First-principles data

Compound, Case, Theory, Remark, "d_min(H_ads···H_surf), nonbonded [Å]"
"SiHMe3 adsorbed on GaN(0001), with NH2 on three in four of the top Ga atoms and NH3 on the rest", "coverage 0.95 per nm², intact", r2SCAN+rVV10, the slab has an unscreened polarization field, 2.26